Computed values

Ba2ZnSi2 (C2/m) was studied in r²SCAN, where its incompressibility K equals 36.2 GPa.